formula, space group, case, method, volume change (at 1.4% shear strain) [%], volume change (at 3.5% shear strain) [%], volume change (at 7% shear strain) [%], volume change (at 10.5% shear strain) [%], volume change (at 14% shear strain) [%], volume change (at 17.5% shear strain) [%]
AlN (aluminum nitride), "P6_3mc, hexagonal", "wurtzite structure, in shear on (11-22) along [-1-123], other stresses relaxed", r2SCAN, 0.0, 0.1, 0.1, 0.1, -0.1, -0.4